Computed values

We ran r2SCAN on PdTmZn [P-62m] and found that its resistivity–mean free path product along the worst axis is 19.8 ×10⁻¹⁶ Ω m². We ran HSE06 on Sr2V3O9 [Cc] and found that its size of the largest magnetic moment inside any vanadium atomic sphere is 0.72 Bohr magnetons.